{"compound": "FeRh2Ir2", "space_group": "Immm, orthorhombic", "method": "r2SCAN with spin–orbit coupling", "magnetocrystalline anisotropy K [MJ/m³]": 1.01, "E_MCA [meV per magnetic atom]": 0.43}
{"compound": "Fe6CoRh5", "space_group": "Immm", "method": "r2SCAN with spin–orbit coupling", "magnetocrystalline anisotropy K [MJ/m³]": 0.017, "E_MCA [meV per magnetic atom]": 0.0024}
{"compound": "Ba4Fe2PtO10", "space_group": "Cmce", "method": "r2SCAN with spin–orbit coupling", "magnetocrystalline anisotropy K [MJ/m³]": 0.40, "E_MCA [meV per magnetic atom]": 0.31, "magnetic anisotropy field HK [T]": 2.7, "magnetic hardness parameter κ": 1.89, "theoretical limit of the magnetic energy product (BH)_max [kJ/m³]": 28}
{"compound": "Hf3Fe8Al", "space_group": "R3m, rhombohedral", "method": "r2SCAN with spin–orbit coupling", "magnetocrystalline anisotropy K [MJ/m³]": -0.10, "E_MCA [meV per magnetic atom]": -0.013}
{"compound": "MnPd5Au6", "space_group": "Cmmm", "method": "r2SCAN with spin–orbit coupling", "magnetocrystalline anisotropy K [MJ/m³]": 0.022, "E_MCA [meV per magnetic atom]": 0.027}
{"compound": "Ca3MnGa3Ge2", "space_group": "P-62m, hexagonal", "method": "r2SCAN with spin–orbit coupling", "magnetocrystalline anisotropy K [MJ/m³]": 0.072, "E_MCA [meV per magnetic atom]": 0.084}
{"compound": "VAs", "space_group": "Cmcm, orthorhombic", "method": "r2SCAN with spin–orbit coupling", "magnetocrystalline anisotropy K [MJ/m³]": 0.025, "E_MCA [meV per magnetic atom]": 0.0046}
{"compound": "CrVO3", "space_group": "R-3, rhombohedral", "method": "r2SCAN with spin–orbit coupling", "magnetocrystalline anisotropy K [MJ/m³]": -0.58, "E_MCA [meV per magnetic atom]": -0.089}
{"compound": "FeCo6Ni", "space_group": "Amm2", "method": "r2SCAN with spin–orbit coupling", "magnetocrystalline anisotropy K [MJ/m³]": 0.92, "E_MCA [meV per magnetic atom]": 0.062, "magnetic anisotropy field HK [T]": 1.2, "magnetic hardness parameter κ": 0.56, "theoretical limit of the magnetic energy product (BH)_max [kJ/m³]": 736}
{"compound": "CrRh5Zn2", "space_group": "I4/mmm, tetragonal", "method": "r2SCAN with spin–orbit coupling", "magnetocrystalline anisotropy K [MJ/m³]": 0.12, "E_MCA [meV per magnetic atom]": 0.081}
{"compound": "Rb2VCl4F", "space_group": "P4/mmm, tetragonal", "method": "r2SCAN with spin–orbit coupling", "magnetocrystalline anisotropy K [MJ/m³]": 0.048, "E_MCA [meV per magnetic atom]": 0.065}
{"compound": "V2O3F", "space_group": "Cmcm, orthorhombic", "method": "r2SCAN with spin–orbit coupling", "magnetocrystalline anisotropy K [MJ/m³]": 0.076, "E_MCA [meV per magnetic atom]": 0.015}
{"compound": "Ni2Pd4Zn", "space_group": "C2/m, monoclinic", "method": "r2SCAN with spin–orbit coupling", "magnetocrystalline anisotropy K [MJ/m³]": 0.67, "E_MCA [meV per magnetic atom]": 0.20, "magnetic anisotropy field HK [T]": 5.9, "magnetic hardness parameter κ": 3.24, "theoretical limit of the magnetic energy product (BH)_max [kJ/m³]": 16}
{"compound": "Cs2NaCrBr6", "space_group": "P-3m1, trigonal", "method": "r2SCAN with spin–orbit coupling", "magnetocrystalline anisotropy K [MJ/m³]": 0.0052, "E_MCA [meV per magnetic atom]": 0.010}
{"compound": "Fe2CoRh", "space_group": "P4/mmm", "method": "r2SCAN with spin–orbit coupling", "magnetocrystalline anisotropy K [MJ/m³]": -0.0026, "E_MCA [meV per magnetic atom]": -0.0003}
{"compound": "CmBr2", "space_group": "P63/mmc, hexagonal", "method": "r2SCAN with spin–orbit coupling", "magnetocrystalline anisotropy K [MJ/m³]": -0.45, "E_MCA [meV per magnetic atom]": -0.26}
{"compound": "MgMn2Pd3", "space_group": "P2/m, monoclinic", "method": "r2SCAN with spin–orbit coupling", "magnetocrystalline anisotropy K [MJ/m³]": 0.077}
{"compound": "HfNb2Fe9", "space_group": "R-3m, rhombohedral", "method": "r2SCAN with spin–orbit coupling", "magnetocrystalline anisotropy K [MJ/m³]": 0.72, "E_MCA [meV per magnetic atom]": 0.081, "magnetic anisotropy field HK [T]": 1.4, "magnetic hardness parameter κ": 0.71, "theoretical limit of the magnetic energy product (BH)_max [kJ/m³]": 353}
{"compound": "MnCo3P4", "space_group": "Pm, monoclinic", "method": "r2SCAN with spin–orbit coupling", "magnetocrystalline anisotropy K [MJ/m³]": 0.036, "E_MCA [meV per magnetic atom]": 0.020}
{"compound": "Mn4GaSiC2", "space_group": "P-6m2", "method": "r2SCAN with spin–orbit coupling", "magnetocrystalline anisotropy K [MJ/m³]": -0.27, "E_MCA [meV per magnetic atom]": -0.037}
{"compound": "CuZn2MnS4", "space_group": "I-42m, tetragonal", "method": "r2SCAN with spin–orbit coupling", "magnetocrystalline anisotropy K [MJ/m³]": -0.17, "E_MCA [meV per magnetic atom]": -0.17}
{"compound": "Co2PdPt4Cu", "space_group": "P4mm, tetragonal", "method": "r2SCAN with spin–orbit coupling", "magnetocrystalline anisotropy K [MJ/m³]": 3.77, "E_MCA [meV per magnetic atom]": 1.3, "magnetic anisotropy field HK [T]": 16, "magnetic hardness parameter κ": 3.72, "theoretical limit of the magnetic energy product (BH)_max [kJ/m³]": 68}
{"compound": "Ti5MnCo4", "space_group": "P4/mmm, tetragonal", "method": "r2SCAN with spin–orbit coupling", "magnetocrystalline anisotropy K [MJ/m³]": -0.017, "E_MCA [meV per magnetic atom]": -0.0034}
{"compound": "V3Sb2", "space_group": "C2/m", "method": "r2SCAN with spin–orbit coupling", "magnetocrystalline anisotropy K [MJ/m³]": 0.30, "E_MCA [meV per magnetic atom]": 0.058, "magnetic anisotropy field HK [T]": 3.2, "magnetic hardness parameter κ": 2.57, "theoretical limit of the magnetic energy product (BH)_max [kJ/m³]": 11}
{"compound": "Hf6MnBi2", "space_group": "P-62m, hexagonal", "method": "r2SCAN with spin–orbit coupling", "magnetocrystalline anisotropy K [MJ/m³]": 1.41, "E_MCA [meV per magnetic atom]": 1.7}
{"compound": "K2MnSi3O8", "space_group": "P1, triclinic", "method": "r2SCAN with spin–orbit coupling", "magnetocrystalline anisotropy K [MJ/m³]": 0.0044, "E_MCA [meV per magnetic atom]": 0.0056}
{"compound": "WCo3", "space_group": "I4/mmm, tetragonal", "method": "r2SCAN with spin–orbit coupling", "magnetocrystalline anisotropy K [MJ/m³]": -1.15, "E_MCA [meV per magnetic atom]": -0.16}
{"compound": "MnNi12Ge3", "space_group": "P4/mmm", "method": "r2SCAN with spin–orbit coupling", "magnetocrystalline anisotropy K [MJ/m³]": 0.066, "E_MCA [meV per magnetic atom]": 0.012, "magnetic anisotropy field HK [T]": 0.34, "magnetic hardness parameter κ": 0.59, "theoretical limit of the magnetic energy product (BH)_max [kJ/m³]": 47}
{"compound": "Fe2Ge", "space_group": "Pnma, orthorhombic", "method": "r2SCAN with spin–orbit coupling", "magnetocrystalline anisotropy K [MJ/m³]": 0.025, "E_MCA [meV per magnetic atom]": 0.0029}
{"compound": "SrFe2Al3", "space_group": "Cmcm, orthorhombic", "method": "r2SCAN with spin–orbit coupling", "magnetocrystalline anisotropy K [MJ/m³]": 0.072, "E_MCA [meV per magnetic atom]": 0.025}
{"compound": "VPd6Ag", "space_group": "P4/mmm, tetragonal", "method": "r2SCAN with spin–orbit coupling", "magnetocrystalline anisotropy K [MJ/m³]": 0.052, "E_MCA [meV per magnetic atom]": 0.039}
{"compound": "Sc2MnCu3", "space_group": "P63/mmc", "method": "r2SCAN with spin–orbit coupling", "magnetocrystalline anisotropy K [MJ/m³]": -0.080, "E_MCA [meV per magnetic atom]": -0.046}